| compound | symmetry | system | measured | theory | remark | result |
|---|---|---|---|---|---|---|
| La2Au2Sn | Immm | Mössbauer hyperfine parameters of 197Au | - | r2SCAN meta-GGA | - | Mössbauer quadrupole splitting of gold 2.36 mm/s; gold electric field gradient (V_zz) 22.2 ×10²¹ V/m²; gold electric field gradient (EFG) asymmetry parameter 0.18 |
| Mg4TeSe3 | R3m | - | - | r²SCAN + spin-orbit coupling | - | Seebeck coefficient at zero doping and T = 900 K -609 uV/K |
| LaCo2GaC | Cmcm | - | - | r²SCAN + spin-orbit coupling | - | μ_orb of Ga (spins ∥ b) -0.002 μ_B; orbital contribution to the Ga magnetic moment with spins oriented along the a axis -0.002 μ_B |
| GaAs (110) with a PtSn4 overlayer | - | - | - | r2SCAN meta-GGA | - | interfacial energy 0.66 J/m² |
| scheelite lanthanum niobate | - | F_O, at the allowed chemical potentials that minimize its formation energy | - | r²SCAN with HSE06 band edges | further charges may be stable | defect formation energy E^f for a mid-gap Fermi level -0.18 eV |
| Mg3AuGa3 | C2/m | 197Au Mössbauer spectrum | - | r2SCAN meta-GGA | - | Mössbauer quadrupole splitting of gold -2.19 mm/s; gold electric field gradient (V_zz) -19.0 ×10²¹ V/m²; gold electric field gradient (EFG) asymmetry parameter 0.72 |
| Ag2MoI4O14 | C2/c | structure from r2SCAN relaxation | - | G0W0 and the Bethe-Salpeter equation, for the lowest exciton, which may be dark or indirect | estimated for the indirect exciton, with the direct one at 3.58 eV | computed optical bandgap (E_g^opt) 3.43 eV |
| Sb2Te5 | C2/m | conduction electrons | - | r²SCAN + spin-orbit coupling | The undoped crystal's own electrons and holes change the coefficient by 10 μV/K or more up to 10¹⁹ per cm³ at 600 K and up to 10¹⁹ at 900 K, and the second set's often at heavier doping and lower temperature too. Those values hang on the gap, and on giving electrons and holes the same relaxation time. r2SCAN usually makes a gap too narrow. HSE06 gives these bands a gap of 0.49 eV | Seebeck coefficient at 300 K and a carrier concentration of 1e+21 cm⁻³ -36 uV/K |
| Ce2UOs3 | R-3m | - | - | r2SCAN meta-GGA | - | osmium electric field gradient (V_zz) 39.0 ×10²¹ V/m²; osmium electric field gradient (EFG) asymmetry parameter 0.02; modulus of the osmium nuclear quadrupole coupling e²Qq/h 810 MHz; Os NQR frequency ν_NQR (highest line) 405 MHz |
| Cu2AuAlSe4 | I-42m | - | - | r2SCAN meta-GGA | - | gold electric field gradient (V_zz) 3.66 ×10²¹ V/m²; gold electric field gradient (EFG) asymmetry parameter 0.00 |
| C3H5LiO2 | P21/c | holes | - | HSE06 + spin-orbit coupling | The holes are so heavy that they may hop rather than move in bands, which the calculation assumes | Seebeck coefficient at 300 K and a carrier concentration of 1e+18 cm⁻³ 838 uV/K; Seebeck coefficient at 300 K and a carrier concentration of 1e+19 cm⁻³ 639 uV/K; Seebeck coefficient at 300 K and a carrier concentration of 1e+20 cm⁻³ 441 uV/K; Seebeck coefficient at 300 K and a carrier concentration of 1e+21 cm⁻³ 244 uV/K |
| CsZn2(BO3)Cl2 | R32 | at T = 300 K | - | r2SCAN meta-GGA | - | κ_ph ∥ a 1.1 W/mK; LTC along the b-axis 1.1 W/mK; lattice thermal conductivity along [001] 0.66 W/mK |
| monoclinic Nb2Se3 (10-1) on top of rhombohedral NiS (11-20) | - | - | - | r²SCAN+rVV10 | - | work of separation W_sep 0.46 J/m²; closest atomic contact across the interface 2.60 angstrom; contact potential difference Φ(Nb2Se3) − Φ(NiS) -0.65 eV |
| CaIr3Si2 | Imma | - | - | r2SCAN meta-GGA | - | energy of the lowest plasmon mode 19.66 eV |
| CuCd2GaTe4 | I-42m | - | - | r²SCAN+rVV10 and r²SCAN | - | polaron-renormalized hole effective mass 0.64 m0 |
| RbEuTiO4 | P4/nmm | - | - | HSE06 hybrid DFT | - | computed minimum direct band gap 2.83 eV |
| Mn4NiIrAl2 | P-4m2 | - | - | r²SCAN + spin-orbit coupling | - | orbital magnetic moment of nickel with spins along c 0.018 μ_B; orbital magnetic moment of iridium with spins along c 0.007 μ_B; orbital contribution to the Ni magnetic moment with spins oriented along the a axis 0.019 μ_B; orbital contribution to the Ir magnetic moment with spins oriented along the a axis 0.008 μ_B |
| MgNbMn4 | F-43m | - | - | r2SCAN meta-GGA | - | Weiss temperature -1420 K |
| AgTeSe3 | C2/m | mobile holes (h⁺) | - | r²SCAN + spin-orbit coupling | The undoped crystal's own electrons and holes change the coefficient by 10 μV/K or more up to 10²⁰ per cm³ at 300 K, up to 10²⁰ at 600 K and up to 10²¹ at 900 K, and the second set's often at heavier doping and lower temperature too. Those values, of which some even have their sign reversed, hang on the overlap, and on giving electrons and holes the same relaxation time. r2SCAN can close a real gap. HSE06 gives these bands a gap of 0.16 eV | Seebeck coefficient at 300 K and a carrier concentration of 1e+19 cm⁻³ -10 uV/K |
| 1L-BiBrTe/1L-In2Se3-tet | - | - | - | HSE06 with a spin-orbit shift | - | computed band gap of In2Se3-tet 1.504 eV; computed band gap of BiBrTe 1.226 eV |
| K8AuI4Br3 | R-3m | Mössbauer hyperfine parameters of 197Au | - | r²SCAN+rVV10 | - | Mössbauer quadrupole splitting of gold -0.25 mm/s; gold electric field gradient (V_zz) -2.36 ×10²¹ V/m²; gold electric field gradient (EFG) asymmetry parameter 0.00 |
| Li6AgU2N6 | P-31c | - | - | r2SCAN meta-GGA | - | mean atomic volume 11.2 Å³/atom |
| AgIn2PSe2 | I-4m2 | - | - | r²SCAN+rVV10 | - | 298 K rms displacement ⟨u_c²⟩^(1/2) of silver atoms 0.219 angstrom; 298 K rms displacement ⟨u_⊥c²⟩^(1/2) of silver atoms 0.223 angstrom; 298 K rms displacement ⟨u_c²⟩^(1/2) of indium atoms 0.134 angstrom; 298 K rms displacement ⟨u_⊥c²⟩^(1/2) of indium atoms 0.122 angstrom; 298 K rms displacement ⟨u_c²⟩^(1/2) of phosphorus atoms 0.128 angstrom; 298 K rms displacement ⟨u_⊥c²⟩^(1/2) of phosphorus atoms 0.114 angstrom |
| Zr2Fe3Al | P6_3/mmc | - | - | r²SCAN + spin-orbit coupling | - | orbital magnetic moment of zirconium with spins along c -0.016 μ_B; orbital magnetic moment of iron with spins along c 0.049 μ_B; orbital magnetic moment of aluminum with spins along c 0.000 μ_B; orbital contribution to the Zr magnetic moment with spins oriented along the a axis -0.016 μ_B; orbital contribution to the Fe magnetic moment with spins oriented along the a axis 0.050 μ_B; orbital contribution to the Al magnetic moment with spins oriented along the a axis -0.005 μ_B |
| C15 MgCu2 | - | - | bulk modulus = 88 GPa | revPBE | - | bulk modulus 86 GPa |
| Co4RhPt3 | C2/m | - | - | r2SCAN meta-GGA | - | rhodium electric field gradient (V_zz) -1.43 ×10²¹ V/m² |
| HfTi2ZnN | P4/mmm | - | - | r2SCAN meta-GGA | - | C12 172 GPa; C66 65.5 GPa |
| As1.8Sb0.2Te3 | R-3m | random alloy | - | HSE06 hybrid DFT | - | computed energy band gap 0.65 eV |
| Mo(110) on Mo2C(101) (ζ-Fe2N structure) | - | - | - | r²SCAN+rVV10 | - | work of separation W_sep 4.45 J/m²; work of adhesion (limited to the metal's work of cohesion) 4.45 J/m²; equilibrium contact angle 71 ° |
| AgZn2GaSe4 | I-42m | - | - | r2SCAN meta-GGA | - | polaron-renormalized hole effective mass 0.77 m0 |
| Sr3ZnPdO6 | R-3c | O vacancy, in the growth that favours it most | - | r²SCAN with HSE06 band edges | - | formation energy in the -2 charge state with the Fermi level at the valence band maximum 7.67 eV |
| C-type scandia | - | Hf_Sc, Wyckoff position 24d at (0.29, 0, 0.25), chemical potential limit that minimizes the defect formation energy | - | r²SCAN with HSE06 band edges | - | formation energy in the +1 charge state with the Fermi level at the valence band maximum -4.51 eV |